First-principles data

Task: estimate the WC result for MgAlSi4 (P2/m) (remark: doubtful).
Answer: DOS near E_F (about ±0.4 eV) 0.242 states/eV per atom and MgSi2–AlSi2 mixing energy (R-3m endmembers as reference) 11.01 meV per atom